monoclinic TbS₂ in P2₁/c, monoclinic
functional: DFT (PBEsol)
calculated density: 6.34 g/cm³
density of states at the Fermi level: 0.01 per eV per atom

tetragonal KMnCrTe₂ in I-4m2, tetragonal
functional: DFT (r2SCAN)
E_f: -0.75 eV atom⁻¹